When a neutral Cr vacancy in Ta5Cr (space group Cmmm, No. 65) (24-atom cell, Ta-rich) is calculated with HSE (remark: doubtful: it includes the strain energy of another functional's geometry), the formation energy is 2.8 eV.
We ran HSE on a neutral Al vacancy in TaCu2Al (space group P4mm) (32-atom cell, from the pure elements) (remark: doubtful: it includes the strain energy of another functional's geometry) and found that its formation energy is 2.9 eV.
When a neutral La vacancy (site 3 of 3) in La3Ti4O12 (space group Amm2) (38-atom cell, from the pure elements) is calculated with HSE (remark: doubtful: it includes the strain energy of another functional's geometry), the formation energy is 6.5 eV.
We ran r²SCAN on a neutral Ga vacancy (site 1 of 7) in InGa7As2Sb6 (space group P1, No. 1) (32-atom cell, from the pure elements) (remark: doubtful) and found that its formation energy is 2.6 eV.
We ran mBEEF on a neutral Fe vacancy in LiMgFeO3 (space group C2, No. 5) (36-atom cell, from the pure elements) (remark: doubtful: it includes the strain energy of another functional's geometry) and found that its formation energy is 4.0 eV.
We ran r2SCAN+D3(BJ) on a neutral P-on-Pt antisite in SrLaPt2P2 (space group P63/mmc) (36-atom cell, from the pure elements) and found that its formation energy is 1.4 eV.
We ran PET-MAD-S 1.6 (machine-learned potential) on a neutral P-on-Ga antisite (site 3 of 4) in Ga2NP (space group Cm) (32-atom cell, from the pure elements) and found that its formation energy is 2.0 eV.
We ran r2SCAN+D3(BJ) on a neutral Sn vacancy (next to 4 S and 2 Se) in Sn4S3Se4Te (space group Pm, No. 6) (24-atom cell, from the pure elements) and found that its formation energy is 4.4 eV.
When a neutral I vacancy (site 2 of 3) in CuI3 (space group P-1, No. 2) (32-atom cell, Cu-rich) is calculated with GGA-PBEsol, the formation energy is 0.3 eV.
We ran HSE on a neutral H interstitial in Mg10LaPd2 (space group P-1) (26-atom cell, from the pure elements) (remark: doubtful: it includes the strain energy of another functional's geometry) and found that its formation energy is -0.2 eV.
We ran r²SCAN on neutral antisite Bi on the Sr sublattice in Sr4Au3Bi (space group I4/mmm, No. 139) (32-atom cell, from the pure elements) (remark: doubtful) and found that its formation energy is 1.3 eV.
We ran r2SCAN+rVV10 on a neutral Bi vacancy (site 2 of 2) in TiBi2FeO6 (space group R3) (30-atom cell, from the pure elements) (remark: doubtful: it includes the strain energy of another functional's geometry) and found that its formation energy is 0.2 eV.
When a neutral O interstitial in CsRb2IrO4 (space group I-4m2, No. 119) (32-atom cell, from the pure elements) is calculated with N12 (remark: doubtful: it includes the strain energy of another functional's geometry), the formation energy is -0.4 eV.
We ran OFR2 on a neutral C vacancy in Hf6C (space group P-31m, No. 162) (28-atom cell, C-rich) (remark: doubtful: it includes the strain energy of another functional's geometry) and found that its formation energy is 2.1 eV.
When a neutral N vacancy (next to 1 In, 2 Sc and 3 Y) in Y3Sc3In2N8 (space group P2/m, No. 10) (32-atom cell, from the pure elements) is calculated with GGA-PBEsol, the formation energy is 3.0 eV.
When a neutral In vacancy (site 1 of 5) in MgIn12Sn3 (space group P4/mmm, No. 123) (32-atom cell, from the pure elements) is calculated with r²SCAN, the formation energy is 0.4 eV.
When a neutral Te interstitial in TiSn3S4Te4 (space group C2/m) (36-atom cell, from the pure elements) is calculated with GGA-PBEsol, the formation energy is 1.1 eV.
We ran DFT-LDA on a neutral P vacancy in La2PTe (space group R3m) (28-atom cell, from the pure elements) (remark: doubtful: it includes the strain energy of another functional's geometry) and found that its formation energy is 4.2 eV.
We ran HSE on a neutral W vacancy (site 3 of 3) in NbW3Mo2C3 (space group P3m1) (36-atom cell, from the pure elements) (remark: doubtful: it includes the strain energy of another functional's geometry) and found that its formation energy is 2.5 eV.
When neutral antisite Al on the Ag sublattice (next to 5 Ag, 5 Al and 2 Y) in YAg7Al5 (space group C2, No. 5) (26-atom cell, from the pure elements) is calculated with optB88-vdW (remark: doubtful: it includes the strain energy of another functional's geometry), the formation energy is 0.2 eV.
When a neutral La interstitial in La6Ga2NO (space group Fm-3m, No. 225) (30-atom cell, from the pure elements) is calculated with PET-MAD-S 1.6 (machine-learned potential), the formation energy is 1.5 eV.
When a neutral Nb interstitial in Nb2CSe2 (space group P-3m1) (35-atom cell, from the pure elements) is calculated with r2SCAN+rVV10 (remark: doubtful), the formation energy is 1.2 eV.
When neutral O at an interstitial site in Sc6InN7 (space group R-3, No. 148) (28-atom cell, from the pure elements) is calculated with DFT-LDA (remark: doubtful: it includes the strain energy of another functional's geometry), the formation energy is -0.1 eV.
We ran r2SCAN+D3(BJ)-ATM on a neutral Cd interstitial in Cd2SnO4 (space group Pbam, No. 55) (28-atom cell, from the pure elements) and found that its formation energy is 4.5 eV.
When neutral antisite Pt on the Ir sublattice in BaPtIrGe2 (space group I-4m2, No. 119) (25-atom cell, from the pure elements) is calculated with rev-vdW-DF2 (remark: doubtful: it includes the strain energy of another functional's geometry), the formation energy is -0.2 eV.
When a neutral Ge vacancy (site 4 of 7) in Sn5Si2Ge7 (space group R3m) (42-atom cell, from the pure elements) is calculated with r²SCAN, the formation energy is 1.3 eV.
When neutral antisite Ta on the Nb sublattice in Ti2Ta4Nb (space group P-1, No. 2) (35-atom cell, from the pure elements) is calculated with GGA-PBEsol, the formation energy is 0.1 eV.
We ran rev-vdW-DF2 on a neutral As-on-B antisite (next to 1 P) in B6P3AsSb2 (space group Cm) (36-atom cell, from the pure elements) (remark: doubtful: it includes the strain energy of another functional's geometry) and found that its formation energy is 3.5 eV.
We ran HSE on a neutral Al vacancy in PtCuAl (space group P-3m1, No. 164) (36-atom cell, from the pure elements) (remark: doubtful: it includes the strain energy of another functional's geometry) and found that its formation energy is 2.6 eV.
We ran GGA-PBEsol on neutral antisite Ca on the La sublattice in CaLaY2Ru (space group P4/mmm, No. 123) (30-atom cell, from the pure elements) and found that its formation energy is 0.0 eV.
We ran WC on a neutral Hf vacancy (10-fold site) in a sheet of Hf3Se2 (20-atom cell, Hf-rich) (remark: doubtful: it includes the strain energy of another functional's geometry) and found that its formation energy is 3.7 eV.
When a neutral As vacancy (next to 5 Sc and 1 Ti) in Sc4TiAs5 (space group I4/m, No. 87) (40-atom cell, from the pure elements) is calculated with HSE (remark: doubtful: it includes the strain energy of another functional's geometry), the formation energy is 3.4 eV.